Calculated properties

orthorhombic Ag8Ga2Sn (space group Imm2, #44)
functional: r2SCAN
ρλ figure of merit along the worst transport axis: 18.2 ×10⁻¹⁶ Ω m²

orthorhombic EuAl3AmO7 (space group Cmm2, #35)
functional: r2SCAN
ρλ figure of merit along the worst transport axis: 825 ×10⁻¹⁶ Ω m²
transport spin polarization: 100 %

monoclinic Zr5N2 (space group C2/c, #15)
functional: r2SCAN
ρλ figure of merit along the worst transport axis: 32.0 ×10⁻¹⁶ Ω m²

monoclinic Sr2ZnIn3 (space group Cm, #8)
functional: r2SCAN
ρλ figure of merit along the worst transport axis: 35.1 ×10⁻¹⁶ Ω m²

orthorhombic Ca2Ni3Si2 (space group Pmma, #51)
functional: r2SCAN
ρλ figure of merit along the worst transport axis: 59.9 ×10⁻¹⁶ Ω m²

monoclinic Ba3PdCu (space group P2_1/m, #11)
functional: r2SCAN
ρλ figure of merit along the worst transport axis: 48.2 ×10⁻¹⁶ Ω m²

trigonal AsTe2 (space group P-3m1, #164)
functional: r2SCAN+rVV10
ρλ figure of merit along the worst transport axis: 8.13 ×10⁻¹⁶ Ω m²

orthorhombic Sr3Pd6Sb5 (space group Pmmn, #59)
functional: r2SCAN
ρλ figure of merit along the worst transport axis: 74.6 ×10⁻¹⁶ Ω m²

tetragonal CoPtSi4 (space group P4/mmm, #123)
functional: r2SCAN
ρλ figure of merit along the worst transport axis: 19.4 ×10⁻¹⁶ Ω m²

CaPd6Sn (space group P-6m2)
functional: r2SCAN
ρλ figure of merit along the worst transport axis: 34.4 ×10⁻¹⁶ Ω m²

orthorhombic BaPdSb2 (space group Cmcm, #63)
functional: r2SCAN+rVV10
ρλ figure of merit along the worst transport axis: 66.8 ×10⁻¹⁶ Ω m²

trigonal Cs3RbCd2F9 (space group P-3m1, #164)
functional: r2SCAN
ρλ figure of merit along the worst transport axis: 126 ×10⁻¹⁶ Ω m²
transport spin polarization: -100 %

tetragonal CoRu2B2 (space group P4/mbm, #127)
functional: r2SCAN
ρλ figure of merit along the worst transport axis: 18.6 ×10⁻¹⁶ Ω m²

tetragonal La2MnPd3Sn4 (space group P-4m2, #115)
functional: r2SCAN
ρλ figure of merit along the worst transport axis: 141 ×10⁻¹⁶ Ω m²

tetragonal ordered Hf0.5Zr0.5CuSi2 (space group P4mm, #99)
functional: r2SCAN
ρλ figure of merit along the worst transport axis: 22.3 ×10⁻¹⁶ Ω m²

hexagonal MgTaB4 (space group P6/mmm, #191)
functional: r2SCAN
ρλ figure of merit along the worst transport axis: 13.6 ×10⁻¹⁶ Ω m²

Sc4AuGaC2 (space group P-6m2)
functional: r2SCAN
ρλ figure of merit along the worst transport axis: 88.2 ×10⁻¹⁶ Ω m²
transport spin polarization: -10 %

Ac2Ag2In (space group Cmmm)
functional: r2SCAN
ρλ figure of merit along the worst transport axis: 25.0 ×10⁻¹⁶ Ω m²

monoclinic Sc2CoGa2 (space group C2/m, #12)
functional: r2SCAN
ρλ figure of merit along the worst transport axis: 65.1 ×10⁻¹⁶ Ω m²

tetragonal AgZnAl2 (space group P4mm, #99)
functional: r2SCAN
ρλ figure of merit along the worst transport axis: 9.28 ×10⁻¹⁶ Ω m²

triclinic Ni7PtSi8 (space group P-1, #2)
functional: r2SCAN
ρλ figure of merit along the worst transport axis: 19.0 ×10⁻¹⁶ Ω m²

Ba7Ga10 (space group R-3m)
functional: r2SCAN
ρλ figure of merit along the worst transport axis: 99.3 ×10⁻¹⁶ Ω m²
transport spin polarization: 20 %

BaCaAgAu (space group Amm2)
functional: r2SCAN
ρλ figure of merit along the worst transport axis: 29.8 ×10⁻¹⁶ Ω m²

rhombohedral Sc2Ga2Te (space group R-3m, #166)
functional: r2SCAN
ρλ figure of merit along the worst transport axis: 47.7 ×10⁻¹⁶ Ω m²